Task: estimate the optB88-vdW result for RbTaH6 (Cmme) (at 2.5 GPa).
Answer: electronic DOS in a window of about ±0.4 eV centered on the Fermi energy 0.227 states/eV per atom

Task: estimate the r2SCAN meta-GGA result for Ni₈In (I4/mmm) (FM).
Answer: electronic DOS in a window of about ±0.4 eV centered on the Fermi energy 1.165 states/eV per atom, near-E_F spin polarization -66.80 % and maximum site-projected spin moment 0.613 μB

Q: What does r2SCAN+D4+SOC give for C₃HFTe₃ (P2₁/c) (at 4 gigapascals)?
A: The electronic DOS in a window of about ±0.4 eV centered on the Fermi energy is 0.143 states/eV per atom.

Q: What does SCAN give for Hf₄ZrSe₈Te₂ (P3m1)?
A: The electronic DOS in a window of about ±0.4 eV centered on the Fermi energy is 0.181 states/eV per atom.

Q: What does HLE17 give for cubic CaMn₇O₁₂ (remark: not the ground state)?
A: The electronic DOS in a window of about ±0.4 eV centered on the Fermi energy is 0.145 states/eV per atom, the near-E_F spin polarization is 100 % and the maximum site-projected spin moment is 4.006 μB.

Task: estimate the HISS result for Fe₁₀CoNi (P-1).
Answer: electronic DOS in a window of about ±0.4 eV centered on the Fermi energy 0.282 states/eV per atom, near-E_F spin polarization -31.93 % and maximum site-projected spin moment 3.115 μB

Task: estimate the r2SCAN meta-GGA result for Co₂C (Pbcn) (at the lattice parameters of Co₂N).
Answer: electronic DOS in a window of about ±0.4 eV centered on the Fermi energy 1.115 states/eV per atom, G_H 96.29 GPa, Hill Young's modulus E_H 260.4 GPa, ν_H 0.352, aggregate compressional wave velocity V_P 7.205 km s⁻¹ and speed of sound (shear waves, polycrystal) 3.443 km s⁻¹

Task: estimate the DFT-LDA result for AlGa3Sn4Se4 (Pm) (on the lattice of AlGa3Sn4Te4).
Answer: electronic DOS in a window of about ±0.4 eV centered on the Fermi energy 0.180 states/eV per atom

Task: estimate the vdW-DF2 result for Sc₂In₄Te₃S₅ (Pm) (+1.5% [100]/[010] shear strain).
Answer: electronic DOS in a window of about ±0.4 eV centered on the Fermi energy 0.326 states/eV per atom

Q: What does DFT (PBEsol) give for Cu₄Ni₂SiGeO₁₀ (Cm) (+0.75% [001] uniaxial strain) (remark: doubtful: two programs disagree under PBEsol)?
A: The electronic DOS in a window of about ±0.4 eV centered on the Fermi energy is 0.327 states/eV per atom.

Task: estimate the r2SCAN meta-GGA result for CaTiH₅ (Imma).
Answer: electronic DOS in a window of about ±0.4 eV centered on the Fermi energy 0.136 states/eV per atom, near-E_F spin polarization 75.78 % and maximum site-projected spin moment 0.564 μB

Task: estimate the MS0 result for NiWS₄ (P2/c).
Answer: electronic DOS in a window of about ±0.4 eV centered on the Fermi energy 0.527 states/eV per atom